HfPt2Cu (space group I4/mmm), (100) surface, 4.0 Å film by DFT (r2SCAN) => calculated E_g 0.00 eV
Cd6S5Se (space group Cm) by DFT (r2SCAN) => hole eff. mass (directional harmonic avg.) 0.403 m_0